First-principles data

Calculations on a Ga atom (bonded to 4 O; 3.20 Å from the defect) at an O vacancy (charge +2; the missing O was bonded to 2 Ga and 1 Zn; nearest metals Zn at 1.8 Å, Ga at 2.0 Å, Ga at 2.4 Å, Ga at 3.0 Å and Zn at 3.2 Å) in amorphous Ga-Zn oxide (Ga:Zn = 1:1) with HSE06 on r2SCAN geometries (remark: such values missed their lab check; a learned potential made the glass) yield a quadrupole coupling C_Q of ⁷¹Ga of 23.1 MHz.
Calculations on the gas-phase dissociative electron attachment e⁻ + Co(CO)(NO)(NMe3) → Co(NO)(NMe3)⁻ (as loosely held pieces) + CO with ωB97M-V//ωB97X-D3(BJ) (remark: not checked against measurements; spin-contaminated) yield a thermochemical threshold energy at 0 K of 1.37 eV.
With r2SCAN+rVV10, we obtain for the band of the C-H stretch of CH3 bonded to N (the 3rd highest in wavenumber of 3 such; one mode per cell) at the reacting site after the step Hf(NMe2)4 → Hf(NMe2)3* + NMe2* on bare Ge(100), with buckled dimers (p(2×2)) (1.3 nm² cell) (remark: the product may have lower forms) a mean length of the stretching bonds of 1.108 Å and a Cartesian force constant between the bond's two atoms (along the bond) of 25.1 eV/Å².
With r2SCAN+rVV10, we obtain for Ru on Te's site in free-standing monolayer 2H-MoTe2 (remark: a lower bound, as the guest's own compounds aren't counted; not checked against measurements) a formation energy when neutral (Mo-rich, with Ru from hcp Ru) of 3.35 eV and a formation energy when neutral (Te-rich, with Ru from hcp Ru) of 3.69 eV.
With PBEsol, we obtain for the band of the symmetric C-H stretch of CH3 bonded to Al (one mode per cell) at the reacting site after the step AlMe2* → AlMe* + Me* (earlier: AlMe3 monomer dissociates at its bond to Me) on clean amorphous InGaZnO4 surface (cell covering 1.2 square nanometres) (remark: not checked against measurements; one small patch, and a learned potential made the glass; the product may have lower forms; rough, from few k-points) an infrared intensity (per cell, summed over both in-plane directions) of 2.2 km/mol.
Calculations on an O atom (neighbours Ga at 1.80 Å (which has 4 O), Ga at 1.92 Å (4 O), In at 2.22 Å (6 O); 3.12 Å from the defect) at an O vacancy (charge 0; the missing O was bonded to 3 Ga; nearest metals Ga at 1.5 Å, Ga at 1.6 Å, Ga at 2.6 Å, In at 3.1 Å and Ga at 3.4 Å) in non-crystalline In-Ga oxide of metal composition In:Ga = 1:2 (broadening of 1 eV, energy axis shifted so the ZnO peak matches experiment) with LAK with a full core hole on r2SCAN geometries (remark: not checked against measurements; a learned potential made the glass) yield a peak cross-section of the O K-edge absorption (1st of 3 peaks) of 1.19 Mb, a peak cross-section of the O K-edge absorption (2nd of 3 peaks) of 0.80 Mb and a peak cross-section of the O K-edge absorption (3rd of 3 peaks) of 0.45 Mb.
With DD-PBE0 on HSE06 geometries, we obtain for S on O's site next to S on O's site in monoclinic HfO2 (P21/c) (charge -1, spin 1/2, on the O site with 3 Hf at a mean 2.08 Å and the O site with 3 Hf at a mean 2.08 Å, about C1 symmetry, nucleus: Hf with 7 O at 2.04 to 2.20 Å, 4.02 Å from the atom with the most spin) (remark: hardly checked against measurements for such a metal; the orbital term is left out, and may be large; the isotropic part lacks core polarization) an isotropic ¹⁷⁷Hf hyperfine coupling a of 33.6 MHz and an axial ¹⁷⁷Hf hyperfine coupling b (A∥ = a + 2b) of -0.85 MHz.
With HSE06, we obtain for a tin substitutional on phosphorus (SnP) in ordered Ga0.75Al0.25P (P-43m) (ordered phase of the alloy) (remark: not checked against measurements) a transition level above valence band (+1/0) of 0.39 eV, a transition level below conduction band (+1/0) of 1.90 eV, a transition level above valence band (0/-1) of 0.73 eV and a transition level below conduction band (0/-1) of 1.55 eV.
Calculations on the band of the bend of GeH bonded to Ge and two Si (the higher in wavenumber of 2 such; one mode per cell) at the reacting site after the step O-H* + MoO2Cl2 → O-MoO2Cl* + HCl on Si0.5Ge0.5(100) with each dimer bearing OH at its Si end and H at its Ge end, on alternating sides from dimer to dimer along the row (cell covering 1.2 square nanometres) with rev-vdW-DF2 (remark: one random arrangement of the alloy; the product may have lower forms) yield a harmonic wavenumber of 558 cm-1.
With LC-ωPBE-D3(BJ)/SMD//B3LYP-D4, we obtain for H3PO4-mediated Al–As bond scission in the AlAs model cluster Al(OH)2(H2O)-AsH2 in water (3 added explicit waters, c(etchant) = 1 mol/L, via initial addition of the new group to the metal) (remark: this method missed its lab check; the metal has fewer neighbors than in many solids, so may react far more easily than its film; the metal may hold too few waters; ωB97M-V's barriers on metals are below measured ones) a Gibbs energy barrier at 25 °C (largest rise from the reactants or any minimum reached first) of 44.5 kJ/mol and a log10 of the Eyring rate per bond in s⁻¹ (25 °C, 1 mol/L of etchant) of 5.0.
With r2SCAN with semicore states, we obtain for an O atom (bonded to 1 In and 3 Zn at 1.90 to 2.44 Å) in non-crystalline In-Zn oxide of metal composition In:Zn = 1:3 (sample 7, generated by quenching, no defect introduced) (remark: such values missed their lab check; a learned potential made the glass) a quadrupole coupling C_Q of ¹⁷O of 3.30 MHz.
Calculations on the reaction W(CO)5* → W(CO)4* + CO* (further dissociation; following W(CO)6 → W(CO)5* + CO*; the grafted W is bonded to three Co of the surface) on clean cobalt (0001) surface (cell cross-section 0.84 nm² parallel to the surface) with r2SCAN+rVV10 (remark: the saddle may be that of another motion) yield a W-C distance at the transition state (a bond that the reaction breaks) of 2.92 Å and a lower bound on the transition state's imaginary frequency of 29 cm-1.
Calculations on the etch step (*Si)3Si(OH) + HF(g) + HF(g) → (*Si)2SiF(OH) + *SiH + HF(g) (HF breaking the Si-Si back bond, with a second HF as the proton's relay) on Si(111), with one OH on each top Si atom (1.15 nm² cell) with transition-state theory on HSE06-D3(BJ)//r2SCAN+rVV10 with a CCSD(T) cluster correction (remark: r2SCAN+rVV10 missed its lab check on barriers) yield a log10 of the rate constant of crossing the barrier in s⁻¹ (from the adsorbed state, 25 °C) of -24.9, a log10 of the rate constant of crossing the barrier in s⁻¹ (from the adsorbed state, 250 °C) of -8.1 and a log10 of the rate constant of crossing the barrier in s⁻¹ (from the adsorbed state, 600 °C) of 0.9.
With r²SCAN, we obtain for a cadmium substitutional on germanium (CdGe) in rutile germania (P42/mnm) (ground-state structure at each charge state q) (remark: not checked against measurements) a transition level above valence band (0/-1) of 0.17 eV, a pressure coefficient of the transition level's height above the valence band (0/-1) of 21 meV/GPa and a pressure coefficient of the transition level's depth below the conduction band (0/-1) of 30 meV/GPa.
Calculations on Co(CO)(NO)* ⟶ Co(NO)* + CO* on Al/Co-terminated CoAl(110) with an O areal density of 11.0 atoms per nm² (0.91 nm² of surface per periodic cell) with rev-vdW-DF2 (remark: this method puts whole depositions too far uphill; the surface itself rearranges; the layer rearranges into a higher form than its reference, and a lower one may exist) yield a reaction energy (each species adsorbed separately) of -0.45 eV.
Calculations on an In atom (bonded to 6 O; 3.85 Å from the defect) at an O vacancy holding two H (charge 0; as two H on metals; the missing O was bonded to 2 In and 1 Ga; nearest metals Ga at 2.0 Å, In at 2.0 Å, In at 2.2 Å, Ga at 3.2 Å and Ga at 3.4 Å) in amorphous InGaZnO_x (In/Ga/Zn molar ratio 3/2/1) with HSE06 on r2SCAN geometries (remark: such values missed their lab check, which had only other elements; a learned potential made the glass) yield a quadrupole coupling C_Q of ¹¹⁵In of -124 MHz.
With HSE06 on r2SCAN+rVV10 geometries, we obtain for Sc-doped polar orthorhombic HfO2 (Pca2₁) with Sc on 12.5% of cation sites and charge-compensating vacancies on 3.12% of O sites (in-plane lattice fixed to the polar phase's (001) plane at -2% biaxial strain, most stable orientation of this phase, one Hf28Sc4O62 special quasirandom structure) (remark: not checked against measurements) an energy relative to the polar Pca21 film of -32.5 meV per formula unit.
With PBE0-D3(BJ) on r2SCAN+rVV10 geometries, we obtain for the reaction La-O + CH3OH → La-OCH3 + H-O of one molecule with one La-O bond in La2O3 glass (single 2.37 Å bond chosen for low E_TS, 5 O around the attacked La and 4 La around the leaving O, whose other bonds make 103°, 112° and 139° with this one) (remark: a learned potential made the glass) a calculated gap of the cell at Γ (before the molecule comes) of 5.41 eV.
With LAK on r2SCAN+rVV10 geometries, we obtain for Os-doped 2H-MoSe2 (P63/mmc) with 4.17% of Mo sites substituted (6.7×10²⁰ cm⁻³) (bulk van der Waals crystal, ordered neutral dopants, lattice fixed at undoped-host r2SCAN+rVV10 values, mm2 (C2v) site, without spin-orbit coupling) (remark: not checked against measurements; another form is close in energy, and other methods may prefer it) a shift on doping of the lowest level into which the conduction band edge splits of -0.094 eV, a spectral weight of the lowest level into which the conduction band edge splits of 49 %, a shift on doping of the second-lowest level into which the conduction band edge splits of 0.011 eV, a spectral weight of the second-lowest level into which the conduction band edge splits of 30 %, a shift on doping of the third-lowest level into which the conduction band edge splits of 0.072 eV and a spectral weight of the third-lowest level into which the conduction band edge splits of 7 %.
With transition-state theory on r2SCAN+rVV10 with RPBE's prefactor, we obtain for a lone Pt adatom at a square-microfaceted A step on Ni(111) (remark: this method missed its lab check on barriers; the prefactor is assumed, and may be tenfold off) a rate per path of descending the step by exchange (25 °C) of 4e+10 s⁻¹.
Calculations on an excess Mo atom in non-crystalline MgSiO3 (charge +4, Fermi level at the gap centre, ⟨lowest-energy site⟩ averaged over the simulation cells) with DD-PBE0 on r2SCAN geometries (remark: not checked against measurements; a learned potential made the glass) yield a solution energy (against a free Mo atom) of -2.23 eV.
Calculations on the phosphorus–scandium complex (PSi–ScSi) in 4H-silicon carbide (P63mc) (4H polytype, charge +1, spin 1/2, on the quasi-cubic site of Si and the quasi-cubic site of Si, about C1 symmetry, nucleus: P with 4 C at 1.75 to 1.83 Å, part of the defect, 5.14 Å from the atom with the most spin) with HSE06 (remark: the isotropic part lacks core polarization) yield an isotropic ³¹P hyperfine coupling a of 1.37 MHz and an axial ³¹P hyperfine coupling b (A∥ = a + 2b) of 0.31 MHz.
With PBEsol, we obtain for tetragonal (P42/nmc) Hf0.5Zr0.5O2 co-doped with 6.25 at.% Al and 6.25 at.% Ta (cation basis) (in-plane lattice fixed to the polar phase's (001) plane at 0% biaxial strain, most stable orientation of this phase, one Hf14Zr14Al2Ta2O64 special quasirandom structure) (remark: not checked against measurements; the tetragonal cell is distorted, and is tetragonal only on average) a shortest edge of the pseudocubic cell of 4.996 Å, a middle edge of the pseudocubic cell of 5.051 Å and a longest edge of the pseudocubic cell of 5.243 Å.
With r2SCAN molecular dynamics, we obtain for the recoil ejection of F from the surface of MgO(100) with each replaced O exchanged for 2 F, 2.8 per nm², starting from the bare surface (one trajectory with 17.41 eV imparted along the outward normal to F lying 2.01 Å below the uppermost atom and held to the surface by 4 F-Mg bonds, 1.41 nm² surface cell at 0 K) a kinetic energy of the F along the normal (at 4.09 fs) of 16.38 eV, a kinetic energy of the F along the normal (at 8.42 fs) of 13.47 eV, a kinetic energy of the F along the normal (at 12.45 fs) of 10.22 eV, a kinetic energy of the F along the normal (at 17.79 fs) of 7.78 eV, a kinetic energy of the F along the normal (at 24.25 fs) of 6.43 eV and a kinetic energy of the F along the normal (at 29.97 fs) of 5.51 eV.